With rev-vdW-DF2, we obtain for solid Hf(C12H26N2O2)(OiPr)2 (C12H26N2O2 has SMILES CN(CCN(C)CC(C)(C)[O-])CC(C)(C)[O-]) (molecular crystal, space group P-1, 2 formula units per primitive cell, hypothetical packing copied from the Ti analogue) (remark: this method missed its lab check on differences between like compounds; this functional's sublimation energies depend on the pseudopotentials) a vibrationless sublimation energy Δ_subE at 0 K of 123.9 kJ/mol, a heat of sublimation at 298 K (approximated as static energy − 2RT) of 118.9 kJ/mol, an E(unrelaxed isolated molecule) − E(crystal per molecule) of 129.4 kJ/mol and a ΔE_relax (isolated molecule, crystal geometry → optimized geometry) of -5.5 kJ/mol.

With transition-state theory on ωB97M-V//PBE0-D3(BJ), we obtain for the gas-phase reaction WO2HBr → WO2 + HBr (remark: not checked against measurements; the saddle lies below the separated products; spin-contaminated) a common logarithm of the unimolecular rate coefficient in the high-pressure limit (s⁻¹), 200 °C of -23.8, a common logarithm of the unimolecular rate coefficient in the high-pressure limit (s⁻¹), 300 °C of -16.7 and a common logarithm of the unimolecular rate coefficient in the high-pressure limit (s⁻¹), 400 °C of -11.8.